Compound	Case	Functional	Remark	N 1s BE shift vs. N bonded to 2 C and Zr in TDMAZ vapor [eV]
clean Ge(100)-p(2×2) with buckled dimers	N atom (bonded to 2 C and Zr; one of 2 alike) of intact adsorbed Zr(NMe2)4, surface coverage 0.78 nm⁻²	PBEsol ΔSCF on r2SCAN+rVV10 geometries	not checked against measurements	0.09